[r2SCAN+rVV10] Ba2NiBiN (P4/mmm, #123): Vzz at the N nucleus = -4.11 ×10²¹ V/m², EFG asymmetry parameter η at the N site = 0.00, modulus of the nitrogen nuclear quadrupole coupling e²Qq/h = 2.03 MHz, highest zero-field quadrupole resonance frequency of the N nuclei = 1.52 MHz
[r2SCAN] Ag3BiF6 (P21/c): Vzz at the Bi nucleus = 6.50 ×10²¹ V/m², EFG asymmetry parameter η at the Bi site = 0.50, modulus of the bismuth nuclear quadrupole coupling e²Qq/h = 66.4 MHz, highest zero-field quadrupole resonance frequency of the Bi nuclei = 10.8 MHz